Relaxed structures from a DFT study of TiBr adsorbed on Al-terminated Al3Ti(110) precovered with 5.7 Al(CH3) per nm²

They can include metastable forms and reference structures, such as a clean host or a free molecule. Learned potentials proposed many of the starting structures, and made any amorphous part.

A slab (Al74BrC8H24Ti19), relaxed in rev-vdW-DF2 with the first 48 atoms held:
126
Lattice="10.842 0 0 -2.7105 12.9145 0 0 0 25" pbc="T T F"
Al 1.355 2.152 6
Al 4.066 2.152 6
Al 6.776 2.152 6
Al 9.487 2.152 6
Al -1.355 6.457 6
Al 1.355 6.457 6
Al 4.066 6.457 6
Al 6.776 6.457 6
Al -1.355 10.762 6
Al 1.355 10.762 6
Al 4.066 10.762 6
Al 6.776 10.762 6
Al 0 0 7.355
Ti 2.711 0 7.355
Al 5.421 0 7.355
Ti 8.132 0 7.355
Ti 0 4.305 7.355
Al 2.71 4.305 7.355
Ti 5.421 4.305 7.355
Al 8.132 4.305 7.355
Al 0 8.61 7.355
Ti 2.711 8.61 7.355
Al 5.421 8.61 7.355
Ti 8.131 8.61 7.355
Al 1.355 2.152 8.71
Al 4.066 2.152 8.71
Al 6.776 2.152 8.71
Al 9.487 2.152 8.71
Al -1.355 6.457 8.71
Al 1.355 6.457 8.71
Al 4.066 6.457 8.71
Al 6.776 6.457 8.71
Al -1.355 10.762 8.71
Al 1.355 10.762 8.71
Al 4.066 10.762 8.71
Al 6.776 10.762 8.71
Ti 0 0 10.066
Al 2.711 0 10.066
Ti 5.421 0 10.066
Al 8.132 0 10.066
Al 0 4.305 10.066
Ti 2.71 4.305 10.066
Al 5.421 4.305 10.066
Ti 8.132 4.305 10.066
Ti 0 8.61 10.066
Al 2.711 8.61 10.066
Ti 5.421 8.61 10.066
Al 8.131 8.61 10.066
Al 1.351 2.162 11.441
Al 4.062 2.158 11.434
Al 6.775 2.153 11.377
Al 9.479 2.156 11.384
Al 1.359 6.447 11.438
Al 4.054 6.424 11.433
Al -1.35 6.469 11.361
Al 6.786 6.451 11.427
Al -1.348 10.763 11.399
Al 1.358 10.768 11.381
Al 4.067 10.768 11.437
Al 6.774 10.762 11.442
Ti -0.022 4.326 12.72
Ti 5.424 4.305 12.71
Al 5.433 8.525 12.722
Ti 8.174 8.611 12.747
Al 5.389 0.003 12.823
Ti 2.702 8.597 12.763
Al -2.678 12.891 12.833
Ti -0.003 12.892 12.784
Al 2.706 4.304 12.862
Al 8.109 4.422 12.881
Al 0.016 8.582 12.921
Ti 8.134 0.037 12.962
Al 6.77 2.356 13.978
Al 9.486 2.361 13.982
Al 9.485 6.424 13.977
Al -1.333 10.774 14.047
Al 1.348 10.796 14.02
Al 1.331 2.112 14.137
Al 4.077 2.113 14.13
Al 6.761 10.543 14.128
Al 4.092 10.559 14.104
Al 1.329 6.377 14.179
Al 4.085 6.438 14.209
Al 6.734 6.46 14.173
Al 6.623 0.009 15.282
Al 9.628 0.014 15.289
Al 2.504 8.542 15.445
Ti 5.39 8.548 15.434
Al 5 4.223 15.518
Al 8.2 8.462 15.479
Al 0.412 4.196 15.556
Al 2.72 2.826 16.323
Al 2.716 5.58 16.425
H 7.242 4.225 16.869
H 0.789 9.71 17.005
C 6.176 4.311 17.127
H -0.698 7.91 17.117
C 10.183 0.009 17.183
C 6.119 0.069 17.19
H 9.434 3.381 17.239
C -0.756 4.267 17.172
H 9.439 5.159 17.159
C -1.73 8.275 17.223
C 1.785 9.265 17.152
H -2.278 12.817 17.274
H 2.326 12.842 17.325
H 2.471 10.052 17.502
H 6.4 1.035 17.636
H 6.031 5.271 17.65
H 9.886 0.94 17.69
H 6.996 12.074 17.7
H 3.935 12.181 17.732
H 5.925 3.503 17.834
H 8.546 7.559 17.838
Br 5.509 8.852 17.784
H -1.707 9.235 17.763
H 2.725 0.763 17.89
H 1.709 8.504 17.94
C 2.713 1.853 18.049
H -0.149 4.307 18.09
C 2.694 5.99 18.367
H 1.813 2.098 18.634
H 3.353 6.833 18.62
H 3.596 2.114 18.653
H 1.674 6.225 18.711
H 3.042 5.106 18.927

A slab (Al74BrC8H24Ti19), relaxed in rev-vdW-DF2 with the first 48 atoms held:
126
Lattice="10.842 0 0 -2.7105 12.9145 0 0 0 25" pbc="T T F"
Al 1.355 2.152 6
Al 4.066 2.152 6
Al 6.776 2.152 6
Al 9.487 2.152 6
Al -1.355 6.457 6
Al 1.355 6.457 6
Al 4.066 6.457 6
Al 6.776 6.457 6
Al -1.355 10.762 6
Al 1.355 10.762 6
Al 4.066 10.762 6
Al 6.776 10.762 6
Al 0 0 7.355
Ti 2.711 0 7.355
Al 5.421 0 7.355
Ti 8.132 0 7.355
Ti 0 4.305 7.355
Al 2.71 4.305 7.355
Ti 5.421 4.305 7.355
Al 8.132 4.305 7.355
Al 0 8.61 7.355
Ti 2.711 8.61 7.355
Al 5.421 8.61 7.355
Ti 8.131 8.61 7.355
Al 1.355 2.152 8.71
Al 4.066 2.152 8.71
Al 6.776 2.152 8.71
Al 9.487 2.152 8.71
Al -1.355 6.457 8.71
Al 1.355 6.457 8.71
Al 4.066 6.457 8.71
Al 6.776 6.457 8.71
Al -1.355 10.762 8.71
Al 1.355 10.762 8.71
Al 4.066 10.762 8.71
Al 6.776 10.762 8.71
Ti 0 0 10.066
Al 2.711 0 10.066
Ti 5.421 0 10.066
Al 8.132 0 10.066
Al 0 4.305 10.066
Ti 2.71 4.305 10.066
Al 5.421 4.305 10.066
Ti 8.132 4.305 10.066
Ti 0 8.61 10.066
Al 2.711 8.61 10.066
Ti 5.421 8.61 10.066
Al 8.131 8.61 10.066
Al 1.348 2.16 11.439
Al 4.058 2.161 11.435
Al 6.774 2.155 11.377
Al 9.479 2.153 11.384
Al 1.36 6.446 11.438
Al 4.055 6.425 11.434
Al -1.349 6.468 11.361
Al 6.787 6.451 11.428
Al -1.351 10.765 11.398
Al 1.356 10.767 11.383
Al 4.066 10.766 11.438
Al 6.773 10.765 11.442
Ti -0.023 4.324 12.719
Ti 5.424 4.305 12.712
Al 5.435 8.526 12.723
Ti 8.175 8.612 12.748
Al 5.38 0.007 12.788
Ti 2.704 8.596 12.764
Ti -0.012 12.892 12.785
Al 2.705 4.305 12.86
Al 8.11 4.421 12.882
Al 0.018 8.581 12.923
Al -2.689 12.889 12.867
Ti 8.12 0.038 12.957
Al 6.774 2.354 13.979
Al 9.489 2.353 13.981
Al 9.487 6.422 13.977
Al -1.323 10.771 14.046
Al 1.36 10.8 14.023
Al 1.336 2.115 14.133
Al 4.082 2.113 14.131
Al 6.772 10.542 14.13
Al 4.103 10.562 14.107
Al 1.331 6.378 14.179
Al 4.087 6.438 14.21
Al 6.737 6.459 14.174
Al 6.475 0.008 15.252
Al 9.478 0.007 15.316
Al 2.509 8.547 15.444
Ti 5.396 8.547 15.435
Al 5.003 4.223 15.519
Al 8.205 8.458 15.479
Al 0.413 4.197 15.553
Al 2.72 2.825 16.322
Al 2.718 5.579 16.425
H 7.245 4.234 16.873
H 0.796 9.719 17.002
C 6.177 4.307 17.13
H -0.697 7.908 17.123
C 10.04 0.031 17.207
C 6.016 0.058 17.174
H 9.448 3.372 17.24
C -0.753 4.266 17.169
H 9.43 5.15 17.152
C -1.729 8.275 17.225
C 1.782 9.255 17.155
H 2.232 12.801 17.337
H -2.415 12.905 17.291
H 2.476 10.023 17.526
H 6.283 1.032 17.61
H 9.691 0.942 17.717
H 6.023 5.261 17.66
H 6.908 12.07 17.726
H 3.868 12.185 17.701
H 5.933 3.492 17.83
H 8.543 7.562 17.841
Br 5.511 8.845 17.785
H -1.706 9.237 17.761
H 2.654 0.758 17.881
H 1.682 8.482 17.929
C 2.685 1.847 18.045
H -0.148 4.316 18.087
C 2.691 5.985 18.368
H 1.796 2.124 18.633
H 3.578 2.071 18.648
H 3.34 6.836 18.623
H 1.669 6.208 18.712
H 3.05 5.105 18.925

A slab (Al74BrC8H24Ti19), relaxed in rev-vdW-DF2 with the first 48 atoms held:
126
Lattice="10.842 0 0 -2.7105 12.9145 0 0 0 25" pbc="T T F"
Al 1.355 2.152 6
Al 4.066 2.152 6
Al 6.776 2.152 6
Al 9.487 2.152 6
Al -1.355 6.457 6
Al 1.355 6.457 6
Al 4.066 6.457 6
Al 6.776 6.457 6
Al -1.355 10.762 6
Al 1.355 10.762 6
Al 4.066 10.762 6
Al 6.776 10.762 6
Al 0 0 7.355
Ti 2.711 0 7.355
Al 5.421 0 7.355
Ti 8.132 0 7.355
Ti 0 4.305 7.355
Al 2.71 4.305 7.355
Ti 5.421 4.305 7.355
Al 8.132 4.305 7.355
Al 0 8.61 7.355
Ti 2.711 8.61 7.355
Al 5.421 8.61 7.355
Ti 8.131 8.61 7.355
Al 1.355 2.152 8.71
Al 4.066 2.152 8.71
Al 6.776 2.152 8.71
Al 9.487 2.152 8.71
Al -1.355 6.457 8.71
Al 1.355 6.457 8.71
Al 4.066 6.457 8.71
Al 6.776 6.457 8.71
Al -1.355 10.762 8.71
Al 1.355 10.762 8.71
Al 4.066 10.762 8.71
Al 6.776 10.762 8.71
Ti 0 0 10.066
Al 2.711 0 10.066
Ti 5.421 0 10.066
Al 8.132 0 10.066
Al 0 4.305 10.066
Ti 2.71 4.305 10.066
Al 5.421 4.305 10.066
Ti 8.132 4.305 10.066
Ti 0 8.61 10.066
Al 2.711 8.61 10.066
Ti 5.421 8.61 10.066
Al 8.131 8.61 10.066
Al 9.476 2.15 11.384
Al 1.343 2.158 11.435
Al 4.052 2.167 11.435
Al 6.772 2.16 11.376
Al 1.363 6.446 11.438
Al 4.058 6.425 11.436
Al 6.789 6.449 11.43
Al -1.347 6.467 11.361
Al -1.354 10.768 11.397
Al 1.353 10.764 11.389
Al 4.065 10.764 11.444
Al 6.772 10.768 11.444
Al 5.366 0.016 12.736
Ti -0.024 4.319 12.717
Ti 5.425 4.303 12.718
Al 5.441 8.529 12.725
Ti 8.18 8.611 12.748
Ti 2.71 8.595 12.767
Ti -0.026 12.894 12.787
Ti 8.1 0.038 12.937
Al 2.704 4.309 12.859
Al 8.112 4.412 12.887
Al 0.023 8.58 12.926
Al 8.135 12.886 12.912
Al 6.777 2.337 13.981
Al 9.49 2.334 13.982
Al 9.494 6.416 13.974
Al -1.308 10.768 14.044
Al 1.382 10.81 14.031
Al 1.336 2.123 14.124
Al 4.082 2.112 14.133
Al 6.793 10.544 14.135
Al 4.126 10.575 14.121
Al 1.337 6.384 14.179
Al 4.096 6.436 14.217
Al 6.744 6.457 14.173
Al 3.524 12.911 15.219
Al 6.539 12.901 15.35
Ti 5.412 8.547 15.436
Al 2.527 8.557 15.447
Al 0.405 4.206 15.547
Al 4.999 4.212 15.529
Al 8.222 8.449 15.479
Al 2.704 2.823 16.322
Al 2.718 5.575 16.426
H 9.133 4.875 16.92
H 7.125 3.736 16.984
H 0.837 9.74 17.022
C -0.792 4.305 17.137
H -0.651 7.9 17.084
C 5.865 0.073 17.163
C 9.778 0.067 17.246
C 6.16 4.239 17.152
C -1.688 8.242 17.209
C 1.814 9.253 17.169
H 0.024 0.204 17.346
H 2.103 12.75 17.377
H 9.753 3.296 17.466
H 6.371 5.279 17.454
H 6.085 1.075 17.562
H 2.523 10.001 17.551
H 3.79 12.252 17.682
H 9.277 0.902 17.759
H 8.61 7.498 17.813
Br 5.558 8.81 17.789
H -1.679 9.189 17.772
H 6.786 12.044 17.751
H 2.522 0.757 17.872
H 1.697 8.471 17.931
C 2.626 1.841 18.041
H 5.658 3.742 17.998
H -0.282 4.793 17.983
C 2.705 5.982 18.37
H 3.534 2.001 18.641
H 1.76 2.175 18.634
H 3.387 6.808 18.62
H 1.695 6.242 18.721
H 3.034 5.089 18.926

A slab (Al74BrC8H24Ti19), relaxed in rev-vdW-DF2 with the first 48 atoms held:
126
Lattice="10.842 0 0 -2.7105 12.9145 0 0 0 25" pbc="T T F"
Al 1.355 2.152 6
Al 4.066 2.152 6
Al 6.776 2.152 6
Al 9.487 2.152 6
Al -1.355 6.457 6
Al 1.355 6.457 6
Al 4.066 6.457 6
Al 6.776 6.457 6
Al -1.355 10.762 6
Al 1.355 10.762 6
Al 4.066 10.762 6
Al 6.776 10.762 6
Al 0 0 7.355
Ti 2.711 0 7.355
Al 5.421 0 7.355
Ti 8.132 0 7.355
Ti 0 4.305 7.355
Al 2.71 4.305 7.355
Ti 5.421 4.305 7.355
Al 8.132 4.305 7.355
Al 0 8.61 7.355
Ti 2.711 8.61 7.355
Al 5.421 8.61 7.355
Ti 8.131 8.61 7.355
Al 1.355 2.152 8.71
Al 4.066 2.152 8.71
Al 6.776 2.152 8.71
Al 9.487 2.152 8.71
Al -1.355 6.457 8.71
Al 1.355 6.457 8.71
Al 4.066 6.457 8.71
Al 6.776 6.457 8.71
Al -1.355 10.762 8.71
Al 1.355 10.762 8.71
Al 4.066 10.762 8.71
Al 6.776 10.762 8.71
Ti 0 0 10.066
Al 2.711 0 10.066
Ti 5.421 0 10.066
Al 8.132 0 10.066
Al 0 4.305 10.066
Ti 2.71 4.305 10.066
Al 5.421 4.305 10.066
Ti 8.132 4.305 10.066
Ti 0 8.61 10.066
Al 2.711 8.61 10.066
Ti 5.421 8.61 10.066
Al 8.131 8.61 10.066
Al 1.352 2.147 11.38
Al 9.481 2.146 11.397
Al 4.063 2.157 11.406
Al 1.349 6.452 11.375
Al 4.063 6.482 11.398
Al 6.766 6.48 11.413
Al 9.482 6.451 11.386
Al -1.352 10.755 11.392
Al 1.362 10.757 11.373
Al 6.773 2.161 11.459
Al 4.076 10.749 11.474
Al 6.776 10.751 11.456
Ti 5.379 4.326 12.701
Ti 2.7 8.567 12.747
Ti 8.149 8.574 12.75
Al 5.457 0.024 12.806
Ti 8.14 0.023 12.824
Ti -0.034 4.31 12.791
Al 8.101 4.313 12.76
Al 0.004 8.532 12.837
Al 8.123 12.888 12.812
Al 2.67 4.374 12.88
Al 5.427 8.634 12.864
Ti 2.728 0.04 13.014
Al 9.485 2.17 14.03
Al 1.303 2.313 14.01
Al -1.322 6.492 14.028
Al 1.319 6.466 14.026
Al -1.35 10.563 14.002
Al 1.361 10.554 13.968
Al 4.059 2.367 14.106
Al 4.044 6.441 14.088
Al 6.856 6.416 14.123
Al 6.772 2.325 14.204
Al 6.79 10.752 14.231
Al 4.042 10.765 14.254
Al 1.61 12.848 15.281
Al -1.411 12.887 15.317
Al 8.16 0.01 15.435
Al 8.276 4.316 15.537
Ti 5.441 4.54 15.467
Al 3.079 8.582 15.531
Al 7.785 8.615 15.525
Al 5.428 7.133 16.244
Al 5.428 9.824 16.448
Br 3.575 3.268 16.656
H -0.352 4.146 16.916
H 0.995 9.036 17.024
C 9.452 4.432 17.144
H -1.037 7.991 17.064
C 1.955 8.517 17.175
C 8.868 8.554 17.201
C 2.006 12.571 17.201
C -1.831 12.854 17.249
C 8.235 0.644 17.309
H 9.103 1.315 17.405
H 1.729 7.472 17.449
H 3.061 12.329 17.387
H 7.332 1.241 17.515
H 9.458 5.463 17.535
H -1.71 9.577 17.518
H 1.405 11.715 17.55
H 8.089 12.296 17.466
H 6.112 4.76 17.593
H 0.784 0.956 17.662
C 5.689 5.784 17.743
H 4.446 0.545 17.79
H -0.999 12.352 17.769
H 9.07 3.772 17.94
H 8.312 8.088 18.03
H 2.465 8.986 18.031
H 5.608 12.777 18.073
H 6.482 6.282 18.328
H 4.801 5.667 18.38
C 5.412 10.198 18.409
H 6.342 10.685 18.744
H 4.564 10.829 18.713
H 5.326 9.245 18.956

A slab (Al74BrC8H24Ti19), relaxed in rev-vdW-DF2 with the first 48 atoms held:
126
Lattice="10.842 0 0 -2.7105 12.9145 0 0 0 25" pbc="T T F"
Al 1.355 2.152 6
Al 4.066 2.152 6
Al 6.776 2.152 6
Al 9.487 2.152 6
Al -1.355 6.457 6
Al 1.355 6.457 6
Al 4.066 6.457 6
Al 6.776 6.457 6
Al -1.355 10.762 6
Al 1.355 10.762 6
Al 4.066 10.762 6
Al 6.776 10.762 6
Al 0 0 7.355
Ti 2.711 0 7.355
Al 5.421 0 7.355
Ti 8.132 0 7.355
Ti 0 4.305 7.355
Al 2.71 4.305 7.355
Ti 5.421 4.305 7.355
Al 8.132 4.305 7.355
Al 0 8.61 7.355
Ti 2.711 8.61 7.355
Al 5.421 8.61 7.355
Ti 8.131 8.61 7.355
Al 1.355 2.152 8.71
Al 4.066 2.152 8.71
Al 6.776 2.152 8.71
Al 9.487 2.152 8.71
Al -1.355 6.457 8.71
Al 1.355 6.457 8.71
Al 4.066 6.457 8.71
Al 6.776 6.457 8.71
Al -1.355 10.762 8.71
Al 1.355 10.762 8.71
Al 4.066 10.762 8.71
Al 6.776 10.762 8.71
Ti 0 0 10.066
Al 2.711 0 10.066
Ti 5.421 0 10.066
Al 8.132 0 10.066
Al 0 4.305 10.066
Ti 2.71 4.305 10.066
Al 5.421 4.305 10.066
Ti 8.132 4.305 10.066
Ti 0 8.61 10.066
Al 2.711 8.61 10.066
Ti 5.421 8.61 10.066
Al 8.131 8.61 10.066
Al 1.351 2.148 11.379
Al 9.48 2.147 11.398
Al 4.062 2.156 11.406
Al 1.35 6.453 11.376
Al 4.064 6.483 11.399
Al 6.767 6.479 11.412
Al 9.483 6.451 11.385
Al -1.352 10.755 11.392
Al 1.362 10.758 11.374
Al 6.772 2.16 11.457
Al 6.775 10.75 11.457
Al 4.075 10.751 11.473
Ti 5.38 4.326 12.7
Ti 2.702 8.568 12.749
Ti 8.15 8.573 12.747
Al 5.455 0.024 12.822
Ti 8.138 0.023 12.825
Ti -0.034 4.31 12.792
Al 8.101 4.313 12.759
Al 0.005 8.532 12.836
Al 8.12 12.89 12.799
Al 2.671 4.375 12.88
Al 5.429 8.635 12.865
Ti 2.724 0.041 13.016
Al 9.487 2.166 14.034
Al 1.304 2.315 14.008
Al -1.321 6.492 14.028
Al 1.319 6.466 14.027
Al -1.349 10.561 14.002
Al 1.364 10.553 13.969
Al 4.06 2.368 14.105
Al 4.044 6.441 14.09
Al 6.856 6.417 14.122
Al 6.774 2.331 14.198
Al 4.047 10.758 14.249
Al 6.794 10.76 14.234
Al 1.552 12.846 15.293
Al -1.469 12.886 15.304
Al 8.121 0.013 15.434
Al 8.279 4.316 15.535
Ti 5.444 4.541 15.467
Al 3.084 8.584 15.537
Al 7.79 8.616 15.52
Al 5.432 7.134 16.243
Al 5.437 9.823 16.448
Br 3.582 3.264 16.658
H -0.35 4.137 16.914
H -1.006 8.027 17.037
H 1.02 9.08 17.043
C 9.456 4.43 17.142
C 1.965 8.533 17.185
C 8.879 8.549 17.192
C 1.979 12.56 17.205
C -1.902 12.88 17.235
C 8.142 0.644 17.311
H 9.005 1.317 17.434
H 3.002 12.19 17.356
H 7.231 1.237 17.49
H 9.47 5.463 17.529
H 1.713 7.493 17.451
H -1.739 9.573 17.538
H 8.014 12.331 17.453
H 0.718 0.987 17.633
H 6.116 4.761 17.593
H 1.29 11.79 17.59
C 5.691 5.783 17.742
H 4.551 0.567 17.789
H -1.078 12.378 17.768
H 9.07 3.775 17.941
H 8.343 8.039 18.008
H 2.492 8.982 18.042
H 5.493 12.776 18.076
H 6.482 6.283 18.328
H 4.802 5.665 18.378
C 5.45 10.196 18.409
H 6.358 10.734 18.722
H 4.575 10.778 18.736
H 5.431 9.239 18.956

A slab (Al74C8H24Ti18), relaxed in rev-vdW-DF2 with the first 48 atoms held:
124
Lattice="10.842 0 0 -2.7105 12.9145 0 0 0 25" pbc="T T F"
Al 1.355 2.152 6
Al 4.066 2.152 6
Al 6.776 2.152 6
Al 9.487 2.152 6
Al -1.355 6.457 6
Al 1.355 6.457 6
Al 4.066 6.457 6
Al 6.776 6.457 6
Al -1.355 10.762 6
Al 1.355 10.762 6
Al 4.066 10.762 6
Al 6.776 10.762 6
Al 0 0 7.355
Ti 2.711 0 7.355
Al 5.421 0 7.355
Ti 8.132 0 7.355
Ti 0 4.305 7.355
Al 2.71 4.305 7.355
Ti 5.421 4.305 7.355
Al 8.132 4.305 7.355
Al 0 8.61 7.355
Ti 2.711 8.61 7.355
Al 5.421 8.61 7.355
Ti 8.131 8.61 7.355
Al 1.355 2.152 8.71
Al 4.066 2.152 8.71
Al 6.776 2.152 8.71
Al 9.487 2.152 8.71
Al -1.355 6.457 8.71
Al 1.355 6.457 8.71
Al 4.066 6.457 8.71
Al 6.776 6.457 8.71
Al -1.355 10.762 8.71
Al 1.355 10.762 8.71
Al 4.066 10.762 8.71
Al 6.776 10.762 8.71
Ti 0 0 10.066
Al 2.711 0 10.066
Ti 5.421 0 10.066
Al 8.132 0 10.066
Al 0 4.305 10.066
Ti 2.71 4.305 10.066
Al 5.421 4.305 10.066
Ti 8.132 4.305 10.066
Ti 0 8.61 10.066
Al 2.711 8.61 10.066
Ti 5.421 8.61 10.066
Al 8.131 8.61 10.066
Al 6.779 2.149 11.391
Al 9.485 2.147 11.398
Al 1.362 2.171 11.437
Al 4.06 2.173 11.438
Al 4.062 6.446 11.442
Al -1.356 6.457 11.372
Al 1.355 6.451 11.436
Al 6.777 6.451 11.377
Al -1.352 10.758 11.419
Al 1.354 10.763 11.397
Al 4.067 10.762 11.407
Al 6.772 10.757 11.415
Al 5.409 0.006 12.675
Ti -0.025 4.296 12.74
Ti 5.444 4.305 12.74
Al -2.7 12.911 12.681
Ti 2.704 8.612 12.789
Ti 8.137 8.605 12.795
Ti 0.001 12.912 12.837
Al 8.126 4.341 12.876
Al 2.716 4.366 12.857
Al 5.42 8.529 12.87
Al 0.004 8.562 12.928
Ti 5.423 12.903 12.947
Al 6.794 2.248 14.02
Al 9.47 2.242 14.025
Al 6.776 6.409 14.005
Al 9.486 6.369 13.987
Al 4.068 10.673 14.041
Al 1.366 10.792 14.037
Al 1.324 2.153 14.137
Al 4.103 2.157 14.138
Al 6.766 10.688 14.065
Al -1.334 10.827 14.076
Al 1.319 6.37 14.191
Al 4.081 6.445 14.223
Al 5.758 0.002 15.224
Al 10.531 0 15.245
Al 2.526 8.473 15.409
Al 8.389 8.594 15.372
Al 0.416 4.229 15.575
Al 4.996 4.263 15.558
Al 2.71 2.846 16.334
Al 2.712 5.583 16.443
H 7.131 3.705 16.973
C 6.205 4.276 17.146
H 9.268 5.022 17.067
C 5.793 0.023 17.204
C -0.788 4.256 17.166
H 1.857 10.143 17.238
C 7.779 12.899 17.226
H 9.551 3.284 17.303
C 8.639 8.527 17.324
C 2.255 9.116 17.264
H 6.496 5.311 17.394
H 6.807 12.491 17.546
H 6.067 1.025 17.566
H 10.601 0.997 17.638
H -1.128 8.572 17.567
H 3.831 12.213 17.56
H -2.265 12.262 17.636
H 2.105 12.668 17.63
H 8.238 7.594 17.749
H 1.555 8.485 17.829
H 3.207 9.139 17.819
H 8.146 9.375 17.824
H 2.599 0.814 17.945
H 5.703 3.855 18.031
C 2.711 1.901 18.077
H -0.219 4.469 18.085
C 2.742 5.954 18.4
H 3.65 2.081 18.624
H 1.877 2.251 18.706
H 3.48 6.725 18.667
H 1.758 6.279 18.773
H 3.014 5.03 18.936
